Calculated properties

HSE06 + spin-orbit coupling gives mobile electrons in beta-zirconium diiodide a thermopower at 300 K for a doping level of 1e+18 cm⁻³ of -652 uV/K, a thermopower at 300 K for a doping level of 1e+19 cm⁻³ of -454 uV/K, a thermopower at 300 K for a doping level of 1e+20 cm⁻³ of -258 uV/K and a thermopower at 300 K for a doping level of 1e+21 cm⁻³ of -87 uV/K.

HSE06 + spin-orbit coupling predicts that electrons in HfCoP (Pnma) has a thermopower at 300 K for a doping level of 1e+18 cm⁻³ of -28 uV/K, a thermopower at 300 K for a doping level of 1e+19 cm⁻³ of -29 uV/K, a thermopower at 300 K for a doping level of 1e+20 cm⁻³ of -37 uV/K and a thermopower at 300 K for a doping level of 1e+21 cm⁻³ of -23 uV/K.